Simulation summary

Compound & Symmetry & Theory & Result \\
\hline
TlCuPO4 & C2/c & r2SCAN+U & distance to the convex hull 0.0 meV/atom; density 5.75 g/cm3; heat of formation with spin-orbit effects included -1.762 eV/atom \\
Ti3PtGa2 & P4/mmm & r²SCAN & average Bader charge of Ti 1.14 e; average Bader charge of Pt -1.43 e; average Bader charge of Ga -0.99 e \\
Sc$_2$CuSi & P2$_1$/m, #11 & r²SCAN & magnetization 0.13 T; degree of spin polarisation at the Fermi energy 36 % \\
Sc2TiVO6 & R3 & r2SCAN+U & E(VB) − E(VB−1) in the spin channel of the valence-band maximum 0.02 eV \\